Computed values

compound  method  remark  result
surface reaction CH$_{3}$CHCHCCH_ads → CH$_{3}$CCHCCH_ads + H_ads on single-crystal Mo(321)  optB88-vdW//rev-vdW-DF2  the same calculation in rev-vdW-DF2 missed its lab check  reaction barrier measured from the adsorbed reactant 0.45 eV; transition-state energy relative to the gas-phase reactant -3.89 eV
SiH$_{2}$OH* dissociation into SiH$_{2}$* and OH* on Ru(10$\bar{1}$5)  rev-vdW-DF2  this method missed its lab check; a bond is so stretched that an adsorbate may be little more than its pieces; the barrier may be far too high, as the path may not begin at the reactant's lowest pose  reaction barrier measured from the adsorbed reactant 1.02 eV